Calculated properties

Q: What does PBEsol on r2SCAN+rVV10 geometries give for a freestanding (101)-oriented HfO$_{2}$ thin film 8 cation layers thick, cut from the ferroelectric orthorhombic Pca2_1 phase ([001] polar axis, 1×2 in-plane cell, 3 OH⁻ per 73 Å² cell bound to the positive side, each balanced by one H⁺ bound to the negative side) (remark: not checked against measurements; includes the effect of the field from its faces' net charge)?
A: The surface excess energy per unit area relative to the parent crystal and gaseous H$_{2}$O at 0 K, averaged over both sides is 1.121 J/m², the relative energy ΔE taking the bulk m-phase (P21/c) and isolated H$_{2}$O at 0 K as zero is 378.3 meV per cation and the E$_{ads}$ per charge pair put on the faces of the bare film by taking up H$_{2}$O (negative if favourable) is -2.571 eV.

Task: estimate the r2SCAN + Landauer transport result for interstitial nitrogen at the Σ3 (112)[1$\bar{1}$0] symmetric tilt grain boundary in NiAl with the CsCl structure (4.98 at/nm² of solute) (remark: this method missed its lab check on pure metals' clean boundaries).
Answer: additional specific resistance due to the solute 0.639 fΩ m², ASR (area-specific resistance) 0.929 fΩ m², average electron reflection coefficient 49.3 % and conductance per area from the Landauer formula 0.5306 ×10¹⁵ S/m²

Task: estimate the r2SCAN+rVV10 with HSE06 band edges result for boron substituting for antimony in InSb-I (chemical potentials referenced to the elemental phases) (remark: an unsure finite-size correction; not checked against measurements).
Answer: midgap formation energy 2.97 eV and q minimizing the formation energy E$_{f}$(q) at E$_{F}$ = E$_{g}$/2 above the VBM -2 e

Q: What does HSE06+D3(BJ) give for an O vacancy near the interface between amorphous HfO$_{2}$ and monolayer WS$_{2}$, HfO$_{2}$ on top (6.1 Å inside amorphous HfO$_{2}$ from interface 1, site coordinated by 3 Hf, Fermi level at the valence band maximum of single-layer WS$_{2}$, relative to O$_{2}$ molecules) (remark: one site in one model; includes a wider rearrangement of the stack; not converged with the cell's size; a lower structure may be missing; not checked against measurements)?
A: The ΔE$_{f}$, charge state +2 is 1.08 eV.

Task: estimate the PBE0-D3(BJ)//ωB97X-D3(BJ) result for the gas-phase dissociative electron attachment e⁻ + AsH2(NEt2) → AsH(NEt2)⁻ + H (remark: not checked against measurements).
Answer: thermochemical threshold E$_{th}$(0 K) 1.82 eV

Task: estimate the harmonic transition-state theory on optB88-vdW//rev-vdW-DF2 result for the reaction Ti(NH2)CpCl2* → Ti(NH2)CpCl* + Cl* on N/Ti-terminated TiN(100) (remark: the same calculation in rev-vdW-DF2 missed its lab check on barriers).
Answer: log10(k$_{f}$/s⁻¹) at 200 °C 11.2, log10(k$_{f}$/s⁻¹) at 300 °C 11.5, log10(k$_{f}$/s⁻¹) at 400 °C 11.6 and log10 of the reverse rate constant in s⁻¹ at 300 °C, per site at unit coverages 8.6

Q: What does ωB97X-D3(BJ) give for the gas-phase reaction Si(CH3)2(N(CH3)2)2 + Si(OH)(NH2)3 → Si(CH3)2(N(CH3)2)(OSi(NH2)3) + HN(CH3)2 (second reactant: a molecular model of a silanol on nitride; surface modeled: silicon nitride)?
A: The entropy of the singlet transition state relative to the separated reactants at 298 K and 1 bar is -220.7 J/(mol K) and the zero-point energy of the singlet transition state relative to the separated reactants is 11.6 kJ mol⁻¹.

Q: What does HSE06 give for an O vacancy (charge +1; the missing O was bonded to 1 In, 2 Ga and 1 Zn; nearest metals In at 2.1 Å, Ga at 2.4 Å, Zn at 2.6 Å, Ga at 2.8 Å and Zn at 3.2 Å) in amorphous indium gallium zinc oxide with an atomic ratio of In:Ga:Zn = 1:4:1 (remark: not checked against measurements; a learned potential made the glass)?
A: The energy with respect to the mean of the two adjacent charge states (positive means this state is never stable) is 0.33 eV.

Q: What does RPBE//rev-vdW-DF2 give for the reaction CH2OH* → HCHO* + H* on Al-terminated γ-TiAl(110) (remark: not checked against measurements)?
A: The reaction energy relative to isolated adsorbed species, without coadsorbate interactions is -0.93 eV.

Task: estimate the RPBE ΔSCF on r2SCAN+rVV10 geometries result for a Hf atom (in C11H13Hf; bonded to 11 C, and to O of the surface) of reacted HfCp2Me2 (split into C11H13Hf (on O) and CH3 (on Ru)) on (0001) face of ruthenium with 25% of its hcp hollows filled by oxygen in a 2×2 superstructure (adsorbate coverage of 0.99 per nm²) (remark: not checked against measurements; other products may be lower; less sure for a transition metal in a compound).
Answer: core-level Hf 4f7/2 binding-energy shift (relative to Hf bonded to 12 C in gaseous HfCp2Me2, after adding the adsorbate-free surface's work function) -0.22 eV

Q: What does DD-RSH-CAM give for antimony substituting for tin in α-SnO (P4/nmm)?
A: The minimum Sb–O interatomic distance in charge state +1 is 2.07 Å and the off-centre displacement of the Sb atom at charge +1 is 0.13 Å.

Task: estimate the r2SCAN+rVV10 result for Mn(MeCp)(CO)3 adsorbed on α-cristobalite SiO2(101) with 4.9 single silanols per nm² (adsorbed without dissociation, 0.61/nm²) (remark: this method missed its lab check).
Answer: energy of adsorption, negative when adsorption is favorable -0.75 eV

Task: estimate the r2SCAN+rVV10 on rescaled rev-vdW-DF2 geometries result for a single Pt dopant replacing a host atom 3.8 Å under the Ir(100) surface (remark: the same calculation in rev-vdW-DF2 missed its lab check on pure metals; the real surface reconstructs, unlike this one).
Answer: Pt_Ir defect formation energy with chemical potentials from solid Pt and solid Ir 0.18 eV

Q: What does r2SCAN give for O vacancy with 2 added H atoms near the amorphous HfO$_{2}$/amorphous InGa$_{3}$Zn$_{2}$O$_{8}$ interface (2.0 angstroms inside the HfO$_{2}$ (amorphous) from interface 1) (remark: one site in one model; includes a wider rearrangement of the stack; a lower structure may be missing; the passivant doesn't stay bonded at the defect; not checked against measurements)?
A: The reaction energy of passivation with H$_{2}$ as the atomic reservoir, E$_{F}$ at midgap of amorphous InGa$_{3}$Zn$_{2}$O$_{8}$ (negative if exothermic) is -3.10 eV.

Q: What does LAK on r2SCAN geometries give for an O atom (neighbours Ga at 1.87 Å (which has 3 O), In at 2.11 Å (4 O), In at 2.22 Å (4 O); 2.26 Å from the defect) at an O vacancy holding one H (charge +1; as H on metal; the missing O was bonded to 1 In, 1 Ga and 1 Zn; nearest metals Ga at 1.6 Å, Zn at 2.1 Å, In at 2.5 Å, Zn at 3.0 Å and In at 3.6 Å) in a-InGaZnO$_{4}$ (low density, 5.24 g/cc) (remark: such values missed their lab check; a learned potential made the glass; the sign means little, as η is near 1)?
A: The ¹⁷O quadrupolar coupling constant C_Q is -3.49 MHz and the asymmetry parameter η of the electric field gradient tensor is 0.85.

Q: What does r2SCAN with spin–orbit coupling + Boltzmann transport with a constant relaxation time give for LaMgGa (P$\bar{6}$2m) (r2SCAN-relaxed structure) (remark: the same calculation in r2SCAN missed its lab check on Hall coefficients for a constant mean free path; so anisotropic that a polycrystal's value can lie far from the mean)?
A: The ordinary R$_{H}$ (B ∥ a, B → 0, 295 K) is -106 ×10⁻¹⁰ m³/C, the low-field ordinary Hall coeff. (295 K, B ∥ c, n-type negative) is 167 ×10⁻¹⁰ m³/C and the direction-averaged initial slope dρ_H/dB of the ordinary Hall resistivity at 295 K (negative if electron-like) is -15.3 ×10⁻¹⁰ m³/C.